Calculations on CsTlF<sub>2</sub> (space group P2<sub>1</sub>/m, no. 11) with r²SCAN+rVV10 yield a density of 6.62 g/cm³ and an energy of cohesion of 3.61 eV per atom.
Calculations on rhombohedral lanthanum oxide fluoride (space group R-3m, no. 166) with r²SCAN+rVV10 yield a density of 6.10 g/cm³, an energy relative to competing phases of -54 meV/atom and an energy of cohesion of 6.86 eV per atom. Experiment gives LaOF (phase not stated) a density of 6.02 g/cm³.